{"compound": "ordered Hf₀.₂₅Ti₀.₇₅FeSb", "space_group": "P-43m, #215", "method": "r2SCAN, for its lowest face", "surface energy γ [J m⁻²]": 1.52, "workfunction ϕ [eV]": 4.08}